Calculated properties

MeOH adsorbed on bare α-MoO3(010), coverage 0.77 per nm², intact
functional: HSE06-D3//r²SCAN+rVV10
E_slab+ads − E_slab − E_ads,free: -0.30 eV

Al(NMe2)3 adsorbed on β-Si3N4(0001) with 6.0 NH2 and 6.0 NH per nm², associative (non-dissociative) adsorption at 0.67 nm⁻²
functional: HSE06-D3//r²SCAN+rVV10
remark: not checked against measurements; counts from the monomer, though the vapour can be largely dimers
E_slab+ads − E_slab − E_ads,free: -1.46 eV

AlMeCl2 adsorbed on amorphous SiO2 with 4.1 OH per nm², associative (non-dissociative) adsorption at 0.69 nm⁻²
functional: r²SCAN+rVV10
remark: this method missed its lab check; one small patch, and a learned potential made the glass; counts from the monomer, though the vapour can be largely dimers; the surface is metastable, as it has a lower form
E_slab+ads − E_slab − E_ads,free: -1.74 eV

CH3OH(ads) on NiSi(111) with Ni/Si termination
functional: rev-vdW-DF2
remark: this method missed its lab check
chemisorption or physisorption energy (negative if bound): -0.84 eV
formation energy relative to CH4(g), H2O(g) and H2(g): 0.33 eV